Computed values

ωB97M-V//ωB97X-D3(BJ) predicts that gaseous ScEt2(OH) (name: diethyl(hydroxo)scandium) has a Sc(4s) character of the attached electron's orbital in the anion's rearranged structure of 34 %, a Sc(3d) character of the attached electron's orbital in the anion's rearranged structure of 30 %, an excess-electron MO character beyond the occupied free-atom AO shells in the rearranged anion of 30 % and an RMS radius of the excess-electron orbital in the rearranged anion of 2.5 Å.